Calculated properties

crystal; symmetry; system; method; remark; result
monoclinic zirconia; -; Ir_Zr, charge -2, spin 1/2, about C1 symmetry, nucleus: Zr with 7 O at 2.05 to 2.34 Å, 3.63 Å from the atom with the most spin; PBEsol on HSE06 geometries; "hardly checked against measurements for such a metal; this charge is never the stable one; the isotropic part lacks core polarization"; ⁹¹Zr dipolar hyperfine term T (A∥ = a_iso + 2T) -1.77 MHz
InGaZnO4; P2/m; Al on Zn's site next to interstitial O, with its cations ordered, net spin 0 μB at charge +1 and 1 μB at charge 0, in a metastable form at charge +1; r2SCAN; "a lower electronic state was found; one charge is never the lowest (negative U); one vibration describes it poorly; from an extrapolated curve; such values missed their lab check"; Huang-Rhys parameter for charge state 0, from the relaxed geometry of charge state +1 110
Pt2Si; I4/mmm; free-standing 0.41 nm thick (112) film, 2 atomic layers; r2SCAN; -; separation of atomic planes 1 and 2 from the top after relaxation 1.953 angstrom
AlSc; Pm-3m; Ru_Al; r2SCAN; not checked against measurements; defect formation energy of dissolved Ru, chemical potentials fixed by bulk Ru and bulk Al -0.77 eV
(2×1) Si(100) with Cl on every dimer atom, one each; -; "etch step (*Si)2SiCl2 + Br(g) → (*Si)SiBrCl2 + *Si• (Br• breaking the Si-Si back bond; once the site has reacted with 1 Cl2), 1.18 nm² cell"; HSE06-D3(BJ)//r²SCAN+rVV10 with a ωB97M-V cluster correction; "not checked against measurements; includes the strain of a crowded layer; the path was followed in a higher electronic state; without the halogen atom's spin-orbit coupling"; energy of the product relative to the separated reactants -1.80 eV
transition state of the gas-phase ligand metathesis of TaF5 with GeH4 yielding TaHF4 and GeH3F; -; singlet path; ωB97X-D3(BJ); -; "r_Ge–F (forming bond) 2.02 angstrom; Mayer bond order (MBO) of the Ge–F bond being formed 0.39"
gas-phase conversion of Ti(OH)3I to Ti(OH)4 via protonolysis by H2O with release of HI; -; -; PBE0-D3(BJ)//ωB97X-D3(BJ); the same calculation in ωB97M-V missed its lab check on transition metals' reaction enthalpies; H(products) − H(reactants) at 298 K 27.1 kJ/mol
zinc-blende ZnSe; F-43m; Cu on Zn's site, net spin 1 μB at charge 0 and 0 μB at charge -1; HISS; such values missed their lab check; "PL band width W(0 K) for electron capture by the 0 state 0.16 eV; emission FWHM at 0 K for hole capture in charge state -1 0.15 eV"
aqueous oxidation of the Si-H bond of SiH2(NH2)-H (a cluster model of H-rich nitride or polysilazane) by H2O2; -; 3 further explicit waters, etchant at 1 mol/L, multistep oxidation; ωB97M-V/C-PCM//B3LYP-D4; "this method missed its lab check; probably too high, as this functional overestimates saddles with a long O-O bond"; Gibbs free energy change from the free reactants to the second transition state (H–O bond forms as the Si–H and O–O bonds break) at 25 °C 75.3 kJ/mol
the reaction SiH4* → SiH3* + H* on Si-terminated NiSi2(111) precovered with 1.7 PF3 per nm²; -; 1.15 nm² cell; harmonic transition-state theory on optB88-vdW//rev-vdW-DF2; "the same calculation in rev-vdW-DF2 missed its lab check on clean surfaces' barriers; an adsorbed state may be short-lived"; log10 of the backward rate constant in site⁻¹ s⁻¹ at 300 °C and unit coverages -0.6
bare tetragonal SrTiO3(001), TiO2-ended; -; ordered monolayer of the sulfonic acid C6H6O3S (R-SO3H → RSO3* + H*, R = phenyl, H* on a surface anion), 2.2 molecules per nm², 2 per cell; r²SCAN+rVV10 on rev-vdW-DF2 geometries; "this kind of calculation missed its lab check; such changes were mostly too negative"; change in work function after coating, taken as the vacuum-level step with band bending neglected 0.64 eV
reconstructed β-Si3N4(0001) surface, free of adsorbates; -; one impact of a neutral 25 eV C atom, incident along the normal, on a line that passes 1.78 Å from N 0.8 Å below the top and 0.46 Å from Si 1.9 Å below the top, slab at 0 K, depths below the host's highest atom, negative above it; r²SCAN molecular dynamics; one trajectory, not a mean; "depth z of the projectile 0.4 fs into the simulation -1.76 angstrom; depth z of the projectile 3.6 fs into the simulation -1.13 angstrom; depth z of the projectile 6.7 fs into the simulation -0.50 angstrom; depth z of the projectile 9.8 fs into the simulation 0.13 angstrom; depth z of the projectile 13.4 fs into the simulation 0.77 angstrom; depth z of the projectile 14.5 fs into the simulation 0.86 angstrom"